Calculated properties

Crystal & Space group & Method & Result & experimental value \\
\hline
tetragonal Ag-Ni-Zn compound AgNiZn2 & P4/mmm & SOGGA & lowest optical phonon frequency at Γ (imaginary shown as negative) 121.7 cm^-1 & - \\
rhombohedral tin tungsten sulfide SnWS4 & R3m & LDA & formation energy per atom -0.52 eV per atom & - \\
hexagonal titanium sulfide Ti2S & P63/mmc & r2SCAN & mass per unit volume 4.405 g/cm³; average distance from each atom to its closest neighbor 2.467 Å; unit-cell parameter a 3.204 Å; c-axis length 10.84 Å; average distance from the Ti site to its 3 nearest neighbors 2.467 Å & Ti2S (Pnnm): density 4.8 g/cm³ \\
trigonal Pt2NbS5Se & P3m1 & LAK & DOS within ~0.2 eV of E_F 0.257 states/eV per atom & - \\